First-principles data

formula	symmetry	method	bulk elastic modulus [GPa]
Y3MgRh8	R3m, no. 160	r²SCAN	166